Simulation summary

Q: What does ωB97X-D3(BJ) give for gaseous Ru(acac) (name: (acetylacetonato)ruthenium) (remark: a ground state's spin is unsure)?
A: The central atom–ligand distance d(Ru–O) is 1.961 angstrom and the ∠O–Ru–O is 99 °.

Q: What does ωB97X-D3(BJ) give for gaseous Ru(acac)2 (name: bis(acetylacetonato)ruthenium)?
A: The central atom–ligand distance d(Ru–O) is 2.012 angstrom, the θ_min(O–Ru–O) is 88 ° and the largest oxygen–ruthenium–oxygen bond angle is 180 °.

Task: estimate the ωB97X-D3(BJ) result for gaseous RuO2H (name: hydridodioxoruthenium).
Answer: central atom–ligand distance d(Ru–O) 1.650 angstrom, Ru–H separation 1.589 angstrom, angle subtended at Ru by H and O 106 ° and ∠O–Ru–O 139 °

Q: What does ωB97X-D3(BJ) give for the gas-phase reaction Ru(EtCp)2 + Si(OH)(NH2)3 → Ru(OSi(NH2)3)(EtCp) + EtCpH (second reactant: a molecular model of a silanol on nitride; surface modeled: silicon nitride; EtCpH: 1-ethylcyclopentadiene) (remark: the new group bends back onto the metal, which a surface may not allow)?
A: The length of the newly formed Ru–O bond in the first product is 2.02 angstrom, the BO_Mayer(Ru–O) of the new bond in product 1 is 0.55 and the Hirshfeld charge of Ru in the first product is 0.34 e.

Task: estimate the ωB97X-D3(BJ) result for gaseous Ru(acac)2(CO)⁺ (doublet, cation of: bis(acetylacetonato)(carbonyl)ruthenium).
Answer: central atom–ligand distance d(Ru–O) 1.968 angstrom, central atom–ligand distance d(Ru–C) 1.821 angstrom, C-Ru-O bond angle (min.) 94 °, largest ∠C–Ru–O 95 °, θ_min(O–Ru–O) 88 ° and largest oxygen–ruthenium–oxygen bond angle 171 °

Q: What does ωB97X-D3(BJ) give for the gas-phase oxygen atom transfer (OAT) reaction of Ru(C6H6) with N2O forming RuO(C6H6) and N2?
A: The length of the newly formed Ru–O bond in the first product is 1.71 angstrom, the BO_Mayer(Ru–O) of the new bond in product 1 is 1.83 and the Hirshfeld charge of Ru in the first product is 0.35 e.

Q: What does ωB97X-D3(BJ) give for gaseous RuOBr2 (name: dibromooxoruthenium) (remark: a ground state's spin is unsure)?
A: The Ru–O separation is 1.588 angstrom, the central atom–ligand distance d(Ru–Br) is 2.328 angstrom, the ∠Br–Ru–Br is 111 ° and the angle subtended at Ru by Br and O is 125 °.